At the vdW-DF-cx level, the point defect Se_Pt (q = 0) in PtSeTe in P3m1 (relative to the pure elements, supercell of 27 atoms) (remark: doubtful: it includes the strain energy of another functional's geometry) shows an energy of formation of 1.00 eV.

At the PBE level, the point defect Sn_Si (q = 0) (next to 4 Si) in ordered Sn0.125Si0.875 in P-43m (32-site supercell, μ_Sn at the Sn-rich limit) shows an energy of formation of 0.47 eV.

According to RPBE, the point defect V_O (q = 0) (next to 1 Tc) in Ag2O8ReTc in I-4 (relative to the pure elements, supercell of 24 atoms) (remark: doubtful: it includes the strain energy of another functional's geometry) has an energy of formation of 2.83 eV.

According to r²SCAN, the point defect V_O (q = 0) (next to 1 Sc, 1 Ta and 1 Y) in O8ScTa2Y in P2 (relative to the pure elements, supercell of 24 atoms) has an energy of formation of 7.17 eV.

At the r²SCAN level, the point defect V_Cs (q = 0) in Laves phase Bi2Cs in Fd-3m (24-site supercell, μ_Cs at the Cs-rich limit) (remark: doubtful) shows an energy of formation of 1.99 eV.

According to PET-OMat-S (machine-learned potential), a neutral Ni vacancy in PtNi2 in P-3m1 (27-atom cell, Pt-rich) has an energy of formation of 1.44 eV.

According to SevenNet-l3i5 (machine-learned potential), a neutral Ag vacancy (site 1 of 3) in Ag5CuSn2 in Pmm2 (32-atom cell, from the pure elements) has an energy of formation of 0.22 eV.

At the PBEsol level, a neutral Mo vacancy in TaMo in Cmmm (32-atom cell, Ta-rich) shows an energy of formation of 3.74 eV.

According to MACE-MPA-0 (machine-learned potential), the point defect V_Ga (q = 0) (site 2 of 2) in CuGa5Se8 in P-42m (relative to the pure elements, supercell of 28 atoms) has an energy of formation of 2.68 eV.

According to PBEsol, the point defect V_Sn (q = 0) (site 1 of 2) in ordered Sn0.2Si0.3Ge0.5 in Cm (relative to the pure elements, supercell of 30 atoms) has an energy of formation of 0.97 eV.

At the PBE+D3 level, the point defect V_In (q = 0) (site 4 of 4) in As6In7Sb in I-4m2 (relative to the pure elements, supercell of 28 atoms) (remark: doubtful: it includes the strain energy of another functional's geometry) shows an energy of formation of 2.16 eV.

At the WC level, the point defect N_i (q = 0) in C3Hf2Ti in P-3m1 (relative to the pure elements, supercell of 24 atoms) (remark: doubtful: it includes the strain energy of another functional's geometry) shows an energy of formation of 2.74 eV.

At the optB88-vdW level, the point defect Se_Sn (q = 0) in Pt2Se6Sn in R-3 (relative to the pure elements, supercell of 36 atoms) (remark: doubtful: it includes the strain energy of another functional's geometry) shows an energy of formation of 1.41 eV.

At the MACE-MPA-0 (machine-learned potential) level, a neutral Sc vacancy (site 1 of 2) in Y2Sc3N5 in C2/m (30-atom cell, from the pure elements) shows an energy of formation of 7.66 eV.

At the r²SCAN level, the point defect V_C (q = 0) in CHf2N in R-3m (relative to the pure elements, supercell of 28 atoms) shows an energy of formation of 2.57 eV.

At the MACE-MPA-0 (machine-learned potential) level, the point defect V_S (q = 0) in a sheet of S2Zr (-0.75% in-plane biaxial strain, 36-atom supercell, S-rich conditions) shows an energy of formation of 2.07 eV.

At the WC level, the point defect P_As (q = 0) (site 4 of 4) in Al10As4PSb5 in P1 (relative to the pure elements, supercell of 40 atoms) (remark: doubtful: it includes the strain energy of another functional's geometry) shows an energy of formation of -0.12 eV.

According to r2SCAN+D3(BJ), the point defect V_Se (q = 0) in HfSSe in P2_1/m (relative to the pure elements, supercell of 24 atoms) has an energy of formation of 3.94 eV.

At the r2SCAN+D3(BJ) level, the point defect V_Ga (q = 0) in ordered Ga0.5Al0.5P in P3m1 (relative to the pure elements, supercell of 36 atoms) (remark: doubtful: it includes the strain energy of another functional's geometry) shows an energy of formation of 4.90 eV.

According to PBEsol, the point defect V_Ni (q = 0) (site 1 of 6) in GeNi6Pt2Si3 in Pm (relative to the pure elements, supercell of 24 atoms) has an energy of formation of 0.96 eV.

At the PBEsol level, the point defect V_Cs (q = 0) in AgAlCl6Cs2 in Fm-3m (relative to the pure elements, supercell of 40 atoms) shows an energy of formation of 5.14 eV.

According to r2SCAN+rVV10, the point defect V_Si (q = 0) (site 3 of 3) in Co2Si3TaZr2 in Cmc2_1 (relative to the pure elements, supercell of 48 atoms) (remark: doubtful: it includes the strain energy of another functional's geometry) has an energy of formation of 4.34 eV.

At the PBEsol level, the point defect V_Si (q = 0) (site 6 of 6) in ordered Si0.5Ge0.5 in Cm (36-site supercell, μ_Si at the Si-rich limit) shows an energy of formation of 2.99 eV.

At the PBEsol level, a neutral O vacancy (site 3 of 9) in LaYO3 in P3m1 (45-atom cell, from the pure elements) shows an energy of formation of 6.02 eV.

According to PET-OMat-S+D3(BJ) (machine-learned potential), a neutral Se vacancy (site 2 of 2) in Cd6TeS3Se2 in Cm (36-atom cell, from the pure elements) has an energy of formation of 2.73 eV.

At the PBE+D3(BJ) level, a neutral S vacancy in wurtzite CdS in P63mc (36-atom cell, Cd-rich) (remark: doubtful: it includes the strain energy of another functional's geometry) shows an energy of formation of 1.76 eV.

At the SevenNet-l3i5 (machine-learned potential) level, the point defect V_N (q = 0) (site 2 of 4) in GeN4Si2 in P2_1/m (relative to the pure elements, supercell of 28 atoms) shows an energy of formation of 5.02 eV.

At the r²SCAN level, a neutral N vacancy (next to 3 Ge) in Ge5SiN8 in I-4 (28-atom cell, from the pure elements) shows an energy of formation of 2.81 eV.

At the LDA level, a neutral Zn vacancy (site 6 of 6) in Zn2SSe in P3m1 (36-atom cell, from the pure elements) (remark: doubtful: it includes the strain energy of another functional's geometry) shows an energy of formation of 3.25 eV.

According to PET-OMat-S (machine-learned potential), the point defect V_Sn (q = 0) in Ge2SeSnTe2 in P3m1 (relative to the pure elements, supercell of 24 atoms) has an energy of formation of 0.83 eV.

According to r²SCAN, the point defect H_i (q = 0) in LiN3Si2 in Cmc2_1 (relative to the pure elements, supercell of 36 atoms) has an energy of formation of 3.22 eV.

At the RPBE level, a neutral H interstitial in GeSi7 in Pm (32-atom cell, Ge-rich) (remark: doubtful: it includes the strain energy of another functional's geometry) shows an energy of formation of 1.73 eV.